{"compound": "ordered Ta₀.₅Nb₀.₅Co (010) surface", "space_group": "P2₁/m, monoclinic", "system": "5.9 Å film", "method": "vdW-DF2", "N(E) within ~0.2 eV of E_F [states/eV per atom]": 1.133}